BaPb2Zr3O9 (Amm2), +3% uniaxial strain along [100]
functional: GLLB-SC
computed energy gap: 5.66 eV

monoclinic Cd3ZnSe4 (No. 6)
functional: PBEsol
d_min(Zn–first shell): 2.452 Å
maximum distance from Zn to its first-shell neighbors: 2.498 Å

tetragonal InGaAl2Sb4 (No. 115)
functional: HSE06@PBE
computed energy gap: 0.92 eV

hexagonal Mn3Ni3SbP2 (No. 174)
functional: SevenNet-l3i5 (machine-learned potential)
min. optical phonon freq. at Γ (imag. as negative): 101.9 1/cm

NbSe2, 2D sheet, biaxial in-plane strain ε = +3.6%
functional: MACE-MPA-0 (machine-learned potential)
remark: without LO-TO splitting
highest phonon wavenumber at q = 0 (without LO–TO splitting): 283 1/cm

rhombohedral Sn2Pb3Si3 (No. 160), (0001) plane strained biaxially by +2%, remaining dimensions unchanged
functional: PBE
⟨d_NN⟩: 2.745 Å
d_min(Pb–first shell): 2.730 Å
maximum distance from Pb to its first-shell neighbors: 2.992 Å

B2 CoAl (No. 221)
functional: EAM (force field)
atomic volume: 13.1 A^3/atom

15R-SiC, -0.5% biaxial strain parallel to (0001)
functional: GFN1-xTB (tight binding)
computed energy gap: 2.28 eV
experimental value: unstrained SiC (15R, R3m): band gap 3.0 eV (indirect)

Cd2SSe (R-3m)
functional: SevenNet-0 (machine-learned potential)
C44: 21.85 GPa
Poisson's ratio (Voigt–Reuss–Hill average): 0.344
speed of sound (longitudinal, polycrystalline): 3.928 km/s
v_t (polycrystal): 1.918 km/s
θ_D from elastic constants: 227.9 K

hexagonal Ti3Co3Ge2Si (No. 174), at 8 GPa
functional: PBEsol
lattice parameter along the a axis: 5.950 Å
lattice constant c: 3.681 Å
calculated density: 7.264 g/cm^3
⟨d_NN⟩: 2.367 Å
d_min(Ge–first shell): 2.329 Å
maximum distance from Ge to its first-shell neighbors: 2.594 Å

tetragonal W3MoO12 (No. 123)
functional: PBEsol
E_f: -2.13 eV atom⁻¹

KLaAu4O8 (I-4)
functional: BLYP+D3(BJ)
computed energy gap: 1.54 eV